Compound	Space group	System	Theory	Change in total supercell magnetisation on introducing a vacancy [μ_B]
Ag8Ru8O27	C222	neutral O vacancy	DFT-r2SCAN	0.00
TlBa2NbO6	R-3	neutral O-site vacancy	DFT-HSE06	0.00